Calculated properties

Calculations on orthorhombic ZrRuCoAl in Imm2 with PBEsol yield a near-Fermi-level density of states (DOS, window half-width ≈ 0.4 eV) of 0.293 states/eV per atom, an isotropic shear modulus μ (Hill approximation) of 98.11 GPa, a Hill Young's modulus E_H of 252.2 GPa, a ν_VRH of 0.285, a longitudinal acoustic velocity (polycrystalline average) of 6.355 km/s and a v_t (polycrystal) of 3.484 km/s.
Calculations on InGaSe2 in P4/mmm with MACE-MPA-0 (machine-learned potential) yield an isotropic shear modulus μ (Hill approximation) of 22.34 GPa, a Hill Young's modulus E_H of 58.12 GPa, an excess enthalpy over a mechanical mixture of Fm-3m InSe and Fm-3m GaSe of 9.589 meV/atom, a ν_VRH of 0.301, a longitudinal acoustic velocity (polycrystalline average) of 3.643 km/s and a v_t (polycrystal) of 1.944 km/s.
Calculations on a monoclinic In2F3(110) slab in C2/m (8.2 Å thin film) with PET-OMAD-S (machine-learned potential) yield a surface energy of 0.20 J/m^2.
Calculations on hexagonal Sc5Si3 in P63/mcm with r²SCAN yield a lattice parameter a of 7.896 Å and a cell parameter along the c axis of 5.841 Å. Experimentally, it has a = 7.861, c = 5.812 Å (Mn5Si3 type).